With r²SCAN, we obtain for an In_Ni center in NiCo₂S₄ (I4₁/amd, #141) (1 out of 4) a mean density of states in a window of roughly ±0.4 eV centred on EF of 0.499 states/eV per atom.
With r²SCAN, we obtain for a V_Ca⁰ center (12-fold site) in Ca₄Ir (Pm3̄m, #221) (40 atoms/cell) a mean density of states in a window of roughly ±0.4 eV centred on EF of 0.596 states/eV per atom.
Calculations on a V_Pd⁰ center (next to 8 Au and 4 Bi) in Pd₃Au₄Bi (I4/mmm, #139) (32 atoms/cell) with HSE yield a mean density of states in a window of roughly ±0.4 eV centred on EF of 0.327 states/eV per atom.
With r²SCAN, we obtain for a V_Pt⁰ center (site 2 of 4) in YPt₉Ga₂ (P4/mmm, #123) (24 atoms/cell) a mean density of states in a window of roughly ±0.4 eV centred on EF of 0.556 states/eV per atom.
Calculations on MgVRuCo (F-43m) with HSE (remark: doubtful: the average over energy may be far from the value at the Fermi level itself, and can even change the other way) yield a mean density of states in a window of roughly ±0.4 eV centred on EF of 0.300 states/eV per atom.
With optB88-vdW, we obtain for a Ga_Al center in YAlGe (I4/mmm, #139) (1 out of 10) a mean density of states in a window of roughly ±0.4 eV centred on EF of 0.433 states/eV per atom.
Calculations on a Sb_Se center (site 1 of 2) in VSe₂ (P6₃/mmc, #194) (12.5% Sb doping) with mBEEF yield a mean density of states in a window of roughly ±0.4 eV centred on EF of 0.372 states/eV per atom, a spin polarization near EF of 67.25 %, a total magnetic moment per cell of 4.752 Bohr magnetons and a maximum site-projected spin moment of 1.808 Bohr magnetons.
Calculations on BaSrRhO₃ (C2/m, #12) with HSE12s yield a mean density of states in a window of roughly ±0.4 eV centred on EF of 0.229 states/eV per atom.
Calculations on a V_Si⁰ center in FeAlSi (I4mm, #107) (27 atoms/cell) with DFT-LDA yield a mean density of states in a window of roughly ±0.4 eV centred on EF of 0.344 states/eV per atom, a spin polarization near EF of 30.48 %, a total magnetic moment per cell of 4.997 Bohr magnetons and a maximum site-projected spin moment of 0.718 Bohr magnetons.
With HSE, we obtain for P substituting for N (next to 3 Mg and 3 Ta) in Mg4Ta3MnN8 (R-3m) (1 in 16) a mean density of states in a window of roughly ±0.4 eV centred on EF of 0.143 states/eV per atom, a spin polarization near EF of -1.69 %, a total magnetic moment per cell of 9.477 Bohr magnetons and a maximum site-projected spin moment of 4.308 Bohr magnetons.
Calculations on an Au_Zr⁰ center (14-fold site) in Zr₃AuC (Cmcm, #63) (30 atoms/cell) with GGA-PBEsol yield a mean density of states in a window of roughly ±0.4 eV centred on EF of 0.712 states/eV per atom.
Calculations on an In_Ga center (next to 6 Ga, 1 Rh, 4 Ru and 3 Sc) in ScRu₂RhGa₄ (R3̄m, #166) (1 out of 16) with r²SCAN-L yield a mean density of states in a window of roughly ±0.4 eV centred on EF of 0.405 states/eV per atom.
Calculations on a neutral Mg vacancy (site 2 of 3) in CaMg5Sc4 (P4/mmm) (40-atom cell) with BEEF-vdW yield a mean density of states in a window of roughly ±0.4 eV centred on EF of 1.128 states/eV per atom.
Calculations on a V_Au⁰ center in MnRh₄AuGa₂ (P4/mmm, #123) (32 atoms/cell) with GGA-PBEsol yield a mean density of states in a window of roughly ±0.4 eV centred on EF of 0.733 states/eV per atom, a spin polarization near EF of 32.06 %, a total magnetic moment per cell of 10.75 Bohr magnetons and a maximum site-projected spin moment of 2.866 Bohr magnetons.
Calculations on a Bi_Se center in Sc₄SeTe₅ (C2/m, #12) (1 out of 4) with GGA-PBEsol (remark: doubtful: it relaxed to a cell whose proportions differ from the given one's by over 8%) yield a mean density of states in a window of roughly ±0.4 eV centred on EF of 0.272 states/eV per atom.
With r²SCAN, we obtain for V2IrC (P63/mmc) a mean density of states in a window of roughly ±0.4 eV centred on EF of 0.571 states/eV per atom.